Within DFT (r2SCAN), PdPt5NiSn in Pmmm, orthorhombic is found to have a density of 17.14 g cm⁻³, an average nearest-neighbor distance ⟨dNN⟩ of 2.731 Å, a unit cell dimension a of 3.913 Å, a unit-cell parameter b of 5.541 Å, a c-axis length of 5.626 Å and a mean separation ⟨d⟩ between palladium and its 12 closest neighbors of 2.786 Å.
Within MGGAC, RbNaSe in P4/nmm is found to have a me* of 0.30 m_e.
Within r2SCAN-L, TiCo4Au in F-43m (remark: doubtful) is found to have a density of states within about 0.4 eV of the Fermi energy of 1.138 states/eV per atom, a spin polarization around the Fermi energy of -61.86 % and a maximum atom-resolved spin moment of 1.543 μ_B.
MnCo2Ge in P4/mmm, tetragonal was studied in DFT (PBEsol) (remark: doubtful), where its density of states within about 0.4 eV of the Fermi energy equals 0.478 states/eV per atom.
rocksalt tantalum carbide (0 0 1) in Fm-3m, cubic (d_slab = 11.1 Å) was studied in DFT (LDA) (remark: doubtful: it includes the strain energy of another functional's geometry), where its E_surf equals 2.0 J/m². As measured, TaC (phase not stated) has a mean surface energy of 1.29 J/m² (1373 K).
Ga3Al2N2P3 in Cm, monoclinic was studied in DFT (r2SCAN), where its cell volume per atom equals 16 Å³/atom.
Within r2SCAN+SOC, MgHfZn (1 0 0) in P4/nmm, tetragonal (d_slab = 4.8 Å) (remark: doubtful: it includes the strain energy of another functional's geometry) is found to have an E_surf of 1.5 J/m².
Within PBEsol+DMFT, a neutral Pb-on-Co antisite in PbCo2F6 in P-31m (27-atom cell) is found to have a maximum long-time d-shell magnetic moment in the paramagnetic phase of 2.922 μ_B and a largest equal-time local magnetic moment of any d shell of 2.935 μ_B.
Within vdW-DF3-opt2, cubic GeTe in Fm-3m is found to have a K0 of 50 GPa. In the lab, GeTe (R3m) shows a bulk modulus of 49.9 GPa.
The point defect La_{Sr} in Ba2SrIn in P4/mmm, tetragonal (1/8 substitution) was studied in DFT (PBEsol), where its unit cell dimension a equals 4.221 Å, its c-axis length equals 10.19 Å, its average nearest-neighbor distance at the 12-coordinate dopant site equals 4.219 Å and its change in cell volume per atom equals -1.709 %.
Within vdW-DF3-opt2, Sc2Zn3Ge in Fmmm is found to have a cell volume per atom of 17 Å³/atom.
The point defect Hf_{V} (next to 2 Ti, 3 V and 9 W) in Ti2V5W5 in P3m1, trigonal (1/15 substitution) was studied in WC, where its density of states within about 0.4 eV of the Fermi energy equals 1.197 states/eV per atom.
Within DFT (PBEsol), La5CoAu2 in Pbam, orthorhombic is found to have a cell volume per atom of 28 Å³/atom.
Ba2CoAgN in P4/mmm, tetragonal was studied in r2SCAN+rVV10, where its density of states within about 0.4 eV of the Fermi energy equals 0.458 states/eV per atom.
Within hybrid DFT (HSE06), ordered Ga0.8Al0.2P0.8As0.2 (1 0 0) in I-4m2, tetragonal (d_slab = 3.9 Å) is found to have an average nearest-neighbor distance ⟨dNN⟩ of 2.296 Å, a height difference between the highest and lowest nuclei in the film of 7.155 Å and a minimum nearest-neighbour distance of 2.277 Å.
Within DFT (PBEsol), the (11-20) surface of Pb4SnS5 in R-3m (6.2 Å film) is found to have an E_surf of 0.5 J/m².
YRh2Zn4 (1 0 0) in P42/mnm, tetragonal (d_slab = 7.4 Å) was studied in hybrid DFT (HSE06), where its calculated bandgap energy equals 0.0 eV.
Within TM, the point defect Hf_{La} (next to 4 La and 12 Pt) in La3YPt8 in Cm, monoclinic (1/9 substitution) (remark: doubtful: the average over energy may be far from the value at the Fermi level itself, and can even change the other way) is found to have a density of states within about 0.4 eV of the Fermi energy of 0.525 states/eV per atom.
Within HISS, IrAsTe (0 0 1) in P213, cubic (d_slab = 9.2 Å) is found to have an ionization energy of 5.4 eV.
The point defect V_{Te}^{0} in La2TeH4 in R-3m, rhombohedral (supercell size: 49 atoms, reference: pure elements) was studied in r2SCAN+D3(BJ)-ATM+SOC (remark: doubtful: it includes the strain energy of another functional's geometry), where its defect formation enthalpy ΔHf equals 4.1 eV.
The point defect Pt_{Y}^{0} in Y2RhPt5 in Pbam, orthorhombic (cell size N_atoms = 32) was studied in r2SCAN+SOC, where its density of states within about 0.4 eV of the Fermi energy equals 0.789 states/eV per atom.
Within hybrid DFT (HSE06), Si substituting for B (next to 4 N) in B5N3P2 in Imm2 (1 in 35) is found to have a calculated maximum gap around the Fermi energy of 0.595 eV and a calculated ε(lowest unoccupied) − ε(highest occupied) of 0.000 eV.
Within OFR2, Hf2Zr2C2SO in P2/m, monoclinic (remark: doubtful: it includes the strain energy of another functional's geometry) is found to have a heat of formation of -1.7 eV/atom.
Within hybrid DFT (HSE06), Sr2MgS3 (10-10) in P-3m1, trigonal (d_slab = 7.0 Å) is found to have an average nearest-neighbor distance ⟨dNN⟩ of 2.623 Å, a height difference between the highest and lowest nuclei in the film of 6.090 Å and a minimum nearest-neighbour distance of 2.382 Å.